compound & space group & case & theory & remark & DOS near E$_F$ (about ±0.2 eV) [states/eV per atom] \\
\hline
tetragonal Ba$_2$BiNbO$_6$ & P4/mmm, No. 123 & at p = 6 GPa & DFT-LDA & doubtful & 0.132 \\